Relaxed structures from a DFT study of Se on Si's site at the 30° Shockley partial in Si (Fd-3m)

They can include metastable forms and reference structures, such as a clean host or a free molecule. Learned potentials proposed many of the starting structures, and made any amorphous part.

The defect in the dipole's cell (SeSi575, charge -2), relaxed in r2SCAN:
576
Lattice="20.5541 -18.8822 0.9265 19.5229 18.8822 -0.7957 0 0 15.3992" pbc="T T T"
Si 11.988 9.037 -0.326
Si 27.565 9.814 -0.262
Si 16.493 5.892 -0.16
Si 25.371 6.673 -0.167
Si 18.7 9.028 -0.151
Si 25.356 9.02 -0.182
Si 14.221 9.837 -0.227
Si 14.24 12.213 -0.223
Si 16.548 3.535 -0.086
Si 23.212 3.532 -0.061
Si 23.161 5.884 -0.124
Si 18.718 6.671 -0.129
Si 20.925 9.807 -0.141
Si 20.937 12.163 -0.118
Si 23.158 12.946 -0.137
Si 16.49 12.967 -0.141
Si 16.545 15.326 -0.08
Si 23.198 15.302 -0.074
Si 21.006 2.741 -0.043
Si 18.793 16.111 -0.041
Si 12.389 -0.416 0.149
Si 18.914 -0.399 0.089
Si 14.559 0.389 0.078
Si 21.118 0.388 0.072
Si 16.845 -3.542 0.216
Si 19.051 -2.753 0.192
Si 12.431 -2.784 0.274
Si 25.736 -2.748 0.277
Si 28.085 -6.656 0.409
Si 10.29 -6.041 0.439
Si 10.291 -3.732 0.44
Si 30.317 -5.827 0.504
Si 30.32 -3.435 0.458
Si 8.05 -6.735 0.556
Si 5.884 -2.78 0.67
Si 32.591 -2.682 0.79
Si 5.966 -0.398 0.845
Si 3.805 0.407 0.928
Si 39.535 -0.402 1.029
Si 37.333 0.4 1.057
Si 32.83 -0.333 1.172
Si 4.075 2.763 1.158
Si 6.342 3.529 1.244
Si 6.384 5.894 1.321
Si 33.113 3.603 1.418
Si 33.132 5.941 1.476
Si 8.632 6.652 1.518
Si 10.875 9.847 1.575
Si 9.197 -0.628 1.719
Si 10.955 2.693 1.679
Si 30.9 2.887 1.68
Si 13.133 5.883 1.675
Si 15.361 6.679 1.746
Si 28.674 6.746 1.655
Si 15.347 9.044 1.712
Si 28.678 9.074 1.654
Si 13.176 3.52 1.762
Si 26.519 3.556 1.822
Si 19.834 5.883 1.807
Si 26.484 5.907 1.756
Si 22.052 6.665 1.803
Si 22.031 9.017 1.784
Si 17.582 9.816 1.768
Si 24.249 9.798 1.753
Si 24.253 12.146 1.773
Si 17.6 12.176 1.787
Si 19.832 12.956 1.812
Si 17.674 2.746 1.864
Si 24.323 2.751 1.873
Si 19.89 3.529 1.874
Si 19.886 15.313 1.877
Si 22.115 16.105 1.871
Si 22.23 -0.403 2.012
Si 28.815 -0.378 1.983
Si 11.255 0.367 2.045
Si 17.808 0.393 2.016
Si 24.416 0.399 2.005
Si 17.966 -16.119 2.078
Si 20.193 -15.323 2.067
Si 20.242 -12.966 2.147
Si 20.175 -3.54 2.128
Si 15.732 -2.756 2.14
Si 22.389 -2.754 2.138
Si 15.604 -0.402 2.051
Si 15.821 -12.162 2.2
Si 22.473 -12.181 2.168
Si 15.823 -9.814 2.232
Si 22.489 -9.822 2.202
Si 18.04 -9.031 2.197
Si 18.017 -6.678 2.189
Si 24.708 -6.681 2.233
Si 13.576 -5.91 2.25
Si 20.233 -5.894 2.182
Si 13.534 -3.557 2.201
Si 26.891 -3.528 2.233
Si 30.893 0.612 2.231
Si 24.722 -9.042 2.251
Si 26.938 -5.889 2.309
Si 9.176 -2.889 2.331
Si 29.114 -2.705 2.316
Si 29.201 -9.848 2.402
Si 11.386 -9.069 2.353
Si 11.379 -6.731 2.376
Si 31.445 -6.653 2.457
Si 6.945 -5.965 2.503
Si 6.967 -3.625 2.547
Si 33.693 -5.89 2.632
Si 33.739 -3.526 2.691
Si 7.267 0.361 2.696
Si 36.01 -2.767 2.786
Si 2.725 -0.407 2.838
Si 0.534 0.399 2.874
Si 36.296 -0.413 2.991
Si 34.131 0.388 3.039
Si 7.487 2.703 3.152
Si 34.203 2.762 3.289
Si 32.027 6.713 3.423
Si 9.756 3.434 3.537
Si 9.755 5.826 3.475
Si 11.988 9.034 3.526
Si 29.79 3.713 3.578
Si 29.786 6.022 3.567
Si 11.988 6.654 3.575
Si 14.227 9.819 3.63
Si 27.576 9.813 3.608
Si 14.25 12.185 3.641
Si 14.316 2.736 3.729
Si 27.647 2.772 3.734
Si 16.485 5.893 3.691
Si 23.17 5.886 3.732
Si 18.712 6.671 3.722
Si 25.381 6.677 3.691
Si 18.697 9.029 3.698
Si 25.362 9.026 3.673
Si 20.923 9.81 3.709
Si 20.94 12.167 3.73
Si 23.165 12.95 3.711
Si 16.493 12.957 3.717
Si 21.015 2.744 3.812
Si 16.538 3.533 3.767
Si 23.223 3.533 3.798
Si 16.552 15.316 3.784
Si 23.216 15.307 3.771
Si 18.794 16.107 3.817
Si 18.947 -0.396 3.942
Si 25.523 -0.397 3.942
Si 21.146 0.392 3.936
Si 27.698 0.407 3.885
Si 21.283 -16.117 3.983
Si 16.887 -15.315 4.029
Si 23.526 -15.323 4.015
Si 19.058 -2.75 4.044
Si 14.448 0.387 3.958
Si 16.921 -12.96 4.106
Si 23.582 -12.964 4.095
Si 19.141 -12.174 4.082
Si 19.15 -9.818 4.118
Si 21.373 -9.035 4.125
Si 21.354 -6.679 4.114
Si 16.907 -5.895 4.116
Si 23.579 -5.898 4.143
Si 16.852 -3.543 4.065
Si 23.524 -3.542 4.081
Si 12.423 -2.778 4.132
Si 25.743 -2.744 4.125
Si 12.236 -0.432 4.054
Si 25.824 -12.189 4.164
Si 12.51 -9.838 4.247
Si 25.848 -9.821 4.188
Si 14.715 -9.034 4.168
Si 14.697 -6.685 4.163
Si 28.087 -9.037 4.301
Si 28.091 -6.658 4.255
Si 10.247 -5.919 4.298
Si 30.328 -5.837 4.348
Si 10.232 -3.557 4.305
Si 30.341 -3.451 4.288
Si 8.046 -6.725 4.42
Si 5.923 -2.8 4.513
Si 32.632 -2.731 4.617
Si 6.141 -0.436 4.632
Si 3.934 0.389 4.729
Si 30.945 0.603 4.694
Si 33.011 -0.401 4.936
Si 39.52 -0.408 4.92
Si 37.336 0.397 4.966
Si 4.092 2.753 4.997
Si 6.354 3.518 5.076
Si 33.137 3.609 5.24
Si 6.391 5.887 5.162
Si 33.142 5.946 5.32
Si 30.942 2.845 5.395
Si 8.636 6.649 5.363
Si 10.874 9.847 5.426
Si 10.926 2.679 5.546
Si 13.122 5.873 5.53
Si 28.703 6.7 5.539
Si 28.691 9.041 5.522
Si 13.159 3.505 5.618
Si 26.499 5.894 5.609
Si 15.354 6.67 5.602
Si 15.346 9.035 5.572
Si 22.029 9.019 5.633
Si 17.581 9.81 5.62
Si 24.246 9.798 5.605
Si 24.247 12.146 5.628
Si 17.605 12.169 5.641
Si 29.007 -0.35 5.725
Si 17.675 2.748 5.711
Si 24.347 2.743 5.726
Si 19.89 3.532 5.722
Si 26.547 3.542 5.666
Si 19.833 5.886 5.656
Si 22.05 6.667 5.652
Si 19.836 12.954 5.663
Si 19.895 15.311 5.727
Si 22.126 16.106 5.715
Si 17.822 0.395 5.843
Si 17.966 -16.116 5.936
Si 20.192 -15.318 5.923
Si 15.63 -0.404 5.86
Si 22.265 -0.4 5.881
Si 24.47 0.392 5.876
Si 20.243 -12.961 6
Si 15.829 -12.158 6.046
Si 22.473 -12.174 6.02
Si 18.043 -9.028 6.048
Si 18.019 -6.675 6.043
Si 20.236 -5.891 6.034
Si 20.179 -3.537 5.979
Si 15.736 -2.757 5.983
Si 22.395 -2.753 5.989
Si 11.101 0.347 5.995
Si 15.827 -9.81 6.082
Si 22.493 -9.814 6.053
Si 24.726 -9.033 6.102
Si 24.719 -6.67 6.081
Si 13.58 -5.915 6.093
Si 13.54 -3.562 6.05
Si 26.922 -3.509 6.074
Si 29.158 -2.686 6.142
Si 11.388 -9.074 6.178
Si 11.382 -6.737 6.178
Si 26.953 -5.876 6.154
Si 29.202 -9.851 6.25
Si 31.442 -6.654 6.312
Si 9.149 -2.877 6.311
Si 6.936 -5.965 6.365
Si 6.948 -3.627 6.43
Si 33.693 -5.904 6.486
Si 33.743 -3.544 6.547
Si 36.003 -2.766 6.641
Si 2.794 -0.407 6.642
Si 7.1 0.391 6.649
Si 0.605 0.399 6.692
Si 36.207 -0.403 6.869
Si 34.021 0.43 6.907
Si 9.151 -0.623 6.964
Si 7.456 2.722 7.022
Si 34.178 2.785 7.142
Si 9.748 5.833 7.33
Si 32.031 6.71 7.27
Si 9.739 3.444 7.394
Si 29.89 3.489 7.435
Si 29.848 5.862 7.415
Si 11.984 6.657 7.428
Si 11.987 9.037 7.378
Si 16.489 5.894 7.543
Si 25.379 6.668 7.533
Si 25.359 9.016 7.519
Si 14.224 9.825 7.487
Si 27.572 9.803 7.453
Si 14.247 12.195 7.502
Si 14.327 2.736 7.575
Si 27.68 2.754 7.58
Si 16.544 3.537 7.616
Si 23.221 3.529 7.637
Si 23.167 5.882 7.578
Si 18.715 6.673 7.573
Si 18.697 9.029 7.551
Si 20.922 9.81 7.561
Si 20.934 12.166 7.584
Si 23.156 12.949 7.565
Si 16.495 12.959 7.565
Si 16.556 15.317 7.634
Si 23.195 15.304 7.628
Si 27.924 0.416 7.711
Si 21.013 2.741 7.657
Si 18.802 16.109 7.665
Si 21.299 -16.116 7.827
Si 12.383 -0.417 7.85
Si 18.92 -0.399 7.793
Si 25.686 -0.391 7.773
Si 14.552 0.389 7.78
Si 21.127 0.388 7.779
Si 16.877 -15.315 7.882
Si 23.538 -15.324 7.856
Si 23.588 -12.964 7.939
Si 19.139 -12.173 7.934
Si 16.845 -3.542 7.916
Si 23.538 -3.533 7.926
Si 19.053 -2.752 7.893
Si 16.918 -12.96 7.957
Si 25.831 -12.193 8.008
Si 19.152 -9.817 7.968
Si 25.851 -9.823 8.036
Si 14.71 -9.04 8.019
Si 21.376 -9.032 7.975
Si 14.688 -6.69 8.016
Si 21.361 -6.674 7.963
Si 16.898 -5.896 7.967
Si 23.588 -5.891 7.991
Si 12.429 -2.785 7.975
Si 25.765 -2.742 7.965
Si 12.495 -9.827 8.097
Si 28.088 -9.036 8.15
Si 28.091 -6.657 8.105
Si 10.29 -6.042 8.141
Si 10.289 -3.732 8.141
Si 30.335 -3.434 8.141
Si 30.324 -5.826 8.2
Si 8.052 -6.743 8.265
Si 5.881 -2.775 8.372
Si 32.624 -2.728 8.458
Si 5.962 -0.394 8.546
Si 3.8 0.409 8.629
Si 39.577 -0.407 8.736
Si 32.919 -0.396 8.786
Si 37.392 0.396 8.77
Si 4.073 2.764 8.858
Si 6.341 3.53 8.943
Si 6.384 5.895 9.021
Si 33.126 3.606 9.116
Si 33.139 5.941 9.171
Si 8.631 6.654 9.218
Si 28.715 6.669 9.341
Si 28.697 9.019 9.349
Si 10.873 9.854 9.277
Si 9.193 -0.627 9.42
Si 10.953 2.693 9.379
Si 30.974 2.74 9.398
Si 13.131 5.883 9.377
Si 26.502 5.889 9.447
Si 15.347 9.041 9.424
Si 13.174 3.52 9.463
Si 26.543 3.538 9.495
Si 19.833 5.883 9.505
Si 15.359 6.678 9.452
Si 22.051 6.665 9.5
Si 22.031 9.018 9.482
Si 17.581 9.816 9.472
Si 24.248 9.797 9.45
Si 24.252 12.146 9.472
Si 17.6 12.175 9.495
Si 19.832 12.956 9.517
Si 17.673 2.745 9.562
Si 24.345 2.741 9.561
Si 19.89 3.529 9.569
Si 19.887 15.313 9.585
Si 22.115 16.106 9.576
Si 15.6 -0.405 9.749
Si 22.284 -0.401 9.694
Si 29.001 -0.351 9.728
Si 11.252 0.367 9.746
Si 17.803 0.392 9.712
Si 24.496 0.389 9.665
Si 17.974 -16.118 9.779
Si 20.198 -15.32 9.768
Si 20.246 -12.963 9.848
Si 20.182 -3.537 9.825
Si 15.73 -2.759 9.839
Si 22.4 -2.753 9.831
Si 15.828 -12.163 9.901
Si 22.476 -12.179 9.868
Si 15.827 -9.815 9.932
Si 22.492 -9.819 9.902
Si 18.042 -9.03 9.897
Si 18.021 -6.677 9.888
Si 24.714 -6.676 9.931
Si 13.574 -5.916 9.95
Si 20.238 -5.892 9.88
Si 13.533 -3.561 9.901
Si 26.908 -3.522 9.923
Si 24.725 -9.039 9.95
Si 26.944 -5.885 10.004
Si 9.175 -2.888 10.031
Si 29.131 -2.698 10.006
Si 29.201 -9.846 10.103
Si 11.388 -9.078 10.052
Si 11.378 -6.737 10.076
Si 31.176 0.482 10.067
Si 31.44 -6.643 10.163
Si 6.943 -5.962 10.201
Si 6.966 -3.622 10.246
Si 33.687 -5.873 10.345
Si 33.722 -3.5 10.404
Si 7.264 0.363 10.397
Si 36.009 -2.763 10.489
Si 2.73 -0.407 10.547
Si 0.542 0.399 10.588
Si 36.343 -0.418 10.696
Si 34.187 0.387 10.652
Si 7.486 2.705 10.852
Si 34.213 2.75 10.972
Si 32.025 6.694 11.119
Si 9.755 3.435 11.237
Si 9.755 5.828 11.176
Si 11.987 9.039 11.227
Si 29.802 3.597 11.254
Si 29.807 5.939 11.277
Si 11.987 6.657 11.276
Si 14.222 9.831 11.336
Si 27.58 9.802 11.286
Si 14.316 2.735 11.428
Si 27.626 2.772 11.436
Si 16.486 5.889 11.392
Si 23.172 5.882 11.422
Si 18.713 6.67 11.421
Si 25.384 6.67 11.375
Si 18.698 9.027 11.399
Si 25.364 9.02 11.365
Si 20.924 9.809 11.408
Si 14.24 12.204 11.351
Si 20.941 12.166 11.431
Si 23.165 12.949 11.411
Si 16.487 12.963 11.42
Si 27.742 0.423 11.548
Si 21.018 2.741 11.502
Si 16.539 3.53 11.466
Si 23.226 3.529 11.48
Si 16.542 15.321 11.489
Si 23.218 15.307 11.473
Si 18.787 16.108 11.521
Si 18.953 -0.399 11.627
Si 25.559 -0.401 11.633
Si 21.156 0.389 11.607
Si 21.285 -16.116 11.685
Si 16.892 -15.317 11.733
Si 23.526 -15.322 11.717
Si 19.058 -2.753 11.739
Si 14.446 0.385 11.657
Si 16.921 -12.963 11.808
Si 23.582 -12.963 11.796
Si 19.141 -12.175 11.784
Si 19.15 -9.819 11.818
Si 21.374 -9.035 11.824
Si 21.355 -6.678 11.813
Si 16.905 -5.9 11.814
Si 23.58 -5.897 11.841
Si 16.852 -3.547 11.763
Si 23.525 -3.541 11.777
Si 12.423 -2.78 11.831
Si 25.747 -2.748 11.814
Si 12.235 -0.433 11.753
Si 25.824 -12.189 11.864
Si 12.505 -9.853 11.948
Si 25.846 -9.821 11.888
Si 14.711 -9.044 11.867
Si 14.695 -6.693 11.863
Si 28.083 -9.037 12.002
Si 28.081 -6.659 11.957
Si 10.247 -5.921 11.995
Si 10.232 -3.559 12.004
Si 30.304 -3.449 11.986
Si 8.048 -6.733 12.107
Si 30.312 -5.834 12.055
Si 5.923 -2.796 12.213
Si 32.541 -2.637 12.277
Si 6.142 -0.434 12.335
Si 32.685 -0.242 12.335
Si 3.935 0.39 12.437
Si 39.513 -0.407 12.632
Si 37.328 0.401 12.681
Si 4.093 2.755 12.698
Si 6.355 3.519 12.777
Si 6.392 5.888 12.862
Si 33.123 3.553 12.951
Si 33.116 5.91 13.02
Si 8.636 6.652 13.063
Si 10.873 9.854 13.126
Si 10.927 2.679 13.245
Si 30.869 2.928 13.213
Si 13.123 5.873 13.228
Si 28.69 6.708 13.209
Si 28.686 9.047 13.202
Si 13.161 3.505 13.317
Si 26.487 5.901 13.304
Si 15.355 6.67 13.3
Si 22.053 6.664 13.345
Si 15.346 9.035 13.268
Si 22.031 9.017 13.329
Si 17.582 9.812 13.319
Si 24.248 9.795 13.298
Si 24.249 12.143 13.324
Si 17.604 12.171 13.339
Si 17.678 2.745 13.407
Si 24.325 2.745 13.419
Si 19.893 3.529 13.416
Si 26.52 3.551 13.362
Si 19.836 5.883 13.352
Si 19.837 12.954 13.363
Si 19.894 15.311 13.426
Si 22.125 16.106 13.415
Si 28.72 -0.371 13.545
Si 17.827 0.393 13.532
Si 24.438 0.393 13.543
Si 17.965 -16.114 13.641
Si 20.192 -15.318 13.626
Si 15.633 -0.405 13.554
Si 22.242 -0.404 13.559
Si 20.242 -12.961 13.701
Si 15.811 -12.182 13.749
Si 22.472 -12.174 13.721
Si 18.034 -9.039 13.748
Si 18.013 -6.684 13.741
Si 20.231 -5.898 13.732
Si 13.54 -3.563 13.748
Si 20.174 -3.542 13.677
Si 15.736 -2.759 13.68
Si 22.39 -2.757 13.684
Si 11.104 0.347 13.694
Si 15.816 -9.827 13.783
Si 22.491 -9.815 13.753
Si 24.724 -9.034 13.803
Si 24.712 -6.671 13.783
Si 13.579 -5.916 13.791
Si 26.895 -3.509 13.781
Se 30.827 0.625 13.814
Si 11.386 -9.077 13.874
Si 11.382 -6.739 13.875
Si 26.945 -5.877 13.858
Si 29.133 -2.692 13.862
Si 29.202 -9.847 13.951
Si 31.436 -6.644 14.011
Si 9.15 -2.877 14.009
Si 6.938 -5.966 14.055
Si 6.95 -3.628 14.124
Si 33.668 -5.838 14.174
Si 33.69 -3.447 14.228
Si 35.976 -2.745 14.334
Si 2.789 -0.407 14.347
Si 7.105 0.391 14.349
Si 0.598 0.398 14.401
Si 36.113 -0.379 14.544
Si 33.877 0.415 14.525
Si 9.155 -0.623 14.663
Si 7.458 2.723 14.722
Si 34.164 2.754 14.86
Si 9.749 5.833 15.029
Si 32.021 6.709 14.973
Si 9.741 3.445 15.093
Si 29.796 5.972 15.132
Si 11.985 6.657 15.125
Si 29.789 3.637 15.174
Si 14.33 2.735 15.274
Si 27.618 2.776 15.293
Si 21.298 -16.117 15.529
Si 25.514 -0.402 15.499
Si 27.683 0.424 15.468
Si 16.861 -15.323 15.584
Si 23.538 -15.324 15.557
Si 23.588 -12.965 15.64
Si 19.131 -12.179 15.633
Si 23.517 -3.544 15.63
Si 16.908 -12.968 15.659
Si 25.83 -12.194 15.708
Si 19.146 -9.823 15.668
Si 25.849 -9.824 15.736
Si 14.708 -9.039 15.717
Si 21.37 -9.038 15.675
Si 14.686 -6.689 15.714
Si 21.352 -6.681 15.663
Si 16.897 -5.896 15.665
Si 23.576 -5.899 15.693
Si 12.494 -9.826 15.796
Si 28.086 -9.036 15.851
